Computed values

| compound | symmetry | case | theory | remark | result | measured |
|---|---|---|---|---|---|---|
| HfTi$_2$VSi$_8$ | #1 | neutral Ti monovacancy (site 2 of 2), 36-atom simulation cell | r2SCAN meta-GGA | - | density of states within about 0.4 eV of the Fermi level 0.308 states/eV per atom | - |
| Au3CuIn | P21/c | - | HSE06 hybrid DFT | - | density of states within about 0.4 eV of the Fermi level 0.232 states/eV per atom | - |
| HgInCl | #139 | - | rVV10 | - | density of states within about 0.4 eV of the Fermi level 0.077 states/eV per atom; shear modulus (Hill average) 5.99 GPa; Young's modulus (Hill average) 16.40 GPa; elastic constant C11 25.18 GPa; elastic constant C12 21.24 GPa; elastic constant C13 15.97 GPa | - |
| SnGe8C | R3m | - | GGA-PBEsol | without LO-TO splitting | top optical phonon 608 cm-1 | - |
| Ti$_6$O | #163 | C-on-O substitution, 1 of 6 replaced | r2SCAN meta-GGA | - | substitution energy 4.18 eV | - |
| Ti$_2$MnFePt$_2$Ga$_2$ | #115 | - | PBEsol+DMFT | - | largest lasting moment of a d shell in the paramagnet 2.480 μB; largest instantaneous moment of a d shell 2.946 μB | - |
| SiO2 | C2/m | - | r2SCAN+D4 | - | calculated widest gap near the Fermi level 6.319 eV; calculated gap between filled and empty levels 6.319 eV | SiO2 (phase not stated): band gap = 8.8 eV |
| Nb$_2$SC MAX phase | #194 | neutral C monovacancy, 32-atom supercell, referenced to the pure elements | rSCAN | doubtful: it includes the strain energy of another functional's geometry | defect formation energy 1.05 eV | - |
| Ti$_5$Ru (1 1 0) surface | #123 | 8.5 Å thick layer | r2SCAN meta-GGA | - | calculated band gap 0.00 eV | - |
| TiTaNbRh | #216 | - | r2SCAN meta-GGA | - | volume 16.1 Å³/atom | - |
| Mo3MnGa2C2 | P3m1 | neutral N interstitial, 32-atom cell, from the pure elements | MACE-MPA-0 (machine-learned potential) | - | defect formation energy 0.29 eV | - |
| Co2Ir3Al5 | C2/m | - | r2SCAN meta-GGA | - | calculated band gap 0.00 eV | - |
| Cd$_4$HgS$_4$Se (0 1 0) surface | #8 | 4.2 Å thick layer | HSE06 hybrid DFT | - | ionization energy 6.39 eV | - |
| Pt$_4$Ag$_2$Se$_5$S | #8 | - | PET-OMat-S+D3(BJ) (machine-learned potential) | - | energy of formation -0.29 eV/atom | - |
| La$_2$Ir$_4$Sn$_3$Ge | #115 | neutral interstitial Ir, 30-atom supercell, referenced to the pure elements | r2SCAN meta-GGA | - | defect formation energy 1.09 eV | - |
| Ca$_3$Al$_2$Si$_2$ (1 0 0) surface | #71 | 10.2 Å thick layer | BLYP | - | density of states within about 0.2 eV of the Fermi level 0.764 states/eV per atom | - |